Simulation summary

Task: estimate the r2SCAN result for Sc₄P₃S (Pm3̄m).
Answer: small-sphere absorption in water over the 400–700 nm range 13 μm²/μm³ and small-sphere absorption in water over the 700–1350 nm range 10 μm²/μm³

Task: estimate the r2SCAN result for Ti₂MoZn (Fm3̄m).
Answer: small-sphere absorption in water over the 400–700 nm range 11 μm²/μm³ and small-sphere absorption in water over the 700–1350 nm range 2.8 μm²/μm³

Task: estimate the r2SCAN result for ScAg2Zn9 (R-3m).
Answer: small-sphere absorption in water over the 400–700 nm range 9.5 μm²/μm³ and small-sphere absorption in water over the 700–1350 nm range 4.1 μm²/μm³

Task: estimate the r2SCAN result for ordered SrIn₀.₅Ga₀.₅ (P4/mmm).
Answer: small-sphere absorption in water over the 400–700 nm range 27 μm²/μm³ and small-sphere absorption in water over the 700–1350 nm range 6.2 μm²/μm³